Calculated properties

| crystal | space group | system | method | remark | hole mass (harmonic mean over directions) [m_e] |
|---|---|---|---|---|---|
| SrTi2GeO6 | P4/mmm | at 6 GPa | DFT (PBEsol) | doubtful | 1.252 |
| In2Al2GaN5 | C2 | - | DFT (PBEsol) | - | 0.468 |
| ScIn₂GaN₄ | Cmmm | - | DFT (PBE) | doubtful | 0.555 |
| InGaS₂ | P-3m1 | - | PBE+D3 | - | 0.321 |